WC run on cubic MnS2 (Pa-3), (0 0 1) slab, 5.4 Å thick film finished: electron work function = 4.66 eV
PBEsol run on orthorhombic W2MoGe2Si4 (Fmm2), (1 0 0) slab, 9.2 Å thick film finished: surface formation energy = 2.27 J/m2
r2SCAN run on trigonal TlIn2P3 (P3m1), (11-20) slab, 6.3 Å thick film finished: electron affinity χ = 4.43 eV
PBEsol run on triclinic ordered In0.5Al0.5P0.5Sb0.5 (P1), Al-site Fe (site 3 of 3), 1 out of 6 (remark: doubtful: it includes the strain energy of another functional's geometry) finished: substitution energy = 1.81 eV
r2SCAN run on cubic FeCo8Se8 (Fm-3m) finished: density of electronic states g(E) within roughly 0.4 eV on either side of the Fermi level = 0.523 states/eV per atom
PBEsol run on monoclinic Sc2TiSiO7 (Cm) (remark: doubtful) finished: hole effective mass (harmonic mean over directions) = 4.769 m₀
PBE run on orthorhombic Mn2FeGe (Ama2), (1 0 0) slab, 6.2 Å thick film finished: magnetic moment = 1.48 μB per atom
PBE run on SiC (C2), Sn substituting for C (site 2 of 3), 1 in 15 finished: lattice parameter a = 4.420 Å, cell parameter along the b axis = 14.13 Å, cell parameter along the c axis = 3.094 Å, doped-site bond distance d_avg, averaged over the 4 nearest neighbours = 2.438 Å, change in cell volume per atom = 6.607 %